Computed values

optB88-vdW predicts that the neutral I vacancy in CoITe (Pmmn, No. 59) (pure-element reservoirs, 24-atom supercell) (remark: doubtful: it includes the strain energy of another functional's geometry) has a defect formation energy of 2.0 eV.